Calculated properties

MS0 run on Ba₃Hf₃As₅P (Cm, No. 8) (remark: doubtful: it includes the strain energy of another functional's geometry) finished: energy of mixing from BaHfAs2 and BaHfP2 in the R-3m structure = 1.256 meV/atom